First-principles data

When a pair made of a silicon vacancy and an oxygen vacancy in α-quartz silicon dioxide (spin-polarized, total moment 0 μB at charge state +2 and 1 μB at charge state +1, not the lowest-energy structure but a metastable one at charge state +2) is calculated with DFT-HSE06 (remark: a lower electronic state was found; it has rearranged away from the named sites; one charge is never the lowest (negative U); an unsure charge correction), the mass-weighted displacement ΔQ between the charge states (+2/+1) is 18.95 amu^½ Å and the largest displacement of an atom between the charge states (+2/+1) is 1.36 Å. We ran HISS on hydrogen at an interstitial site in beta-trisilicon tetranitride (P6₃/m, #176) (spin-polarized, total moment 1 μB at charge state 0 and 0 μB at charge state -1, not the lowest-energy structure but a metastable one at charge state -1) (remark: one charge is never the lowest (negative U)) and found that its mass-weighted displacement ΔQ between the charge states (0/-1) is 2.86 amu^½ Å and its largest displacement of an atom between the charge states (0/-1) is 0.75 Å. We ran DFT-HSE06 on a normal As–As bond in the vicinity of the In₀.₅Ga₀.₅As(001)/Al₂O₃ interface (In₀.₅Ga₀.₅As with As termination) (1.2 Å into the In0.5Ga0.5As from interface 1, the upper As-terminated (001) face of In0.5Ga0.5As against Al2O3, at a site bonded to 1 As + 1 Ga + 1 In) (remark: one site in one model; one charge is only metastable; this method missed its lab check; includes rebonding) and found that its mass-weighted displacement ΔQ between the charge states (+2/+1) is 11.1 amu^½ Å. We ran DFT-HSE06 on silver at an interstitial site in 4H-carborundum (P6₃mc, #186) (spin-polarized, total moment 1 μB at charge state +2 and 0 μB at charge state +1, not the lowest-energy structure but a metastable one at charge state +1) and found that its mass-weighted displacement ΔQ between the charge states (+2/+1) is 0.71 amu^½ Å and its largest displacement of an atom between the charge states (+2/+1) is 0.06 Å. We ran DFT-HSE06 on V_N near the Si₃N₄/GaN interface on the polar faces of GaN (interface 1: Ga-polar GaN(0001) against Si₃N₄, site 1.4 Å into GaN with 4 Ga neighbours) (remark: one site in one model; this method missed its lab check) and found that its mass-weighted displacement ΔQ between the charge states (+3/+1) is 7.9 amu^½ Å. When an O vacancy near the interface of SiO₂ on a Si₀.₅Ge₀.₅(001) layer strained to the Si lattice (a-SiO₂ side, 2.7 Å from interface 1, site with 2 Si nearest neighbors) is calculated with DFT-HSE06 (remark: one site in one model; one charge is only metastable; not converged with the cell's size; this method missed its lab check; includes rebonding), the mass-weighted displacement ΔQ between the charge states (+2/0) is 14.3 amu^½ Å. We ran DFT-HSE06 on S on O's site in monoclinic ZrO2 (P21/c) (on the O site with 3 Zr neighbours at a mean 2.09 Å, net spin 0 μB at charge +6 and 1 μB at charge +5, in a metastable form at charge +6) (remark: it has rearranged away from the named sites; one charge is never the lowest (negative U); an unsure charge correction) and found that its mass-weighted displacement ΔQ between the charge states (+6/+5) is 10.25 amu^½ Å and its largest displacement of an atom between the charge states (+6/+5) is 1.99 Å. We ran HISS on a vacancy of O in hexagonal La2O3 (P-3m1) (on the O site with 6 La neighbours at a mean 2.73 Å, net spin 0 μB at charge 0 and 1 μB at charge -1) (remark: one charge is never the lowest (negative U)) and found that its mass-weighted displacement ΔQ between the charge states (0/-1) is 2.68 amu^½ Å and its largest displacement of an atom between the charge states (0/-1) is 0.10 Å.